First-principles data

HfZrTiGeO₈ (I4̄) | PBEsol (remark: doubtful: the cell and its end members may not have kept one structure) | ΔH_mix relative to HfZrTi₂O₈ (I4̄) and HfZrGe₂O₈ (I4̄): -8.122 meV atom⁻¹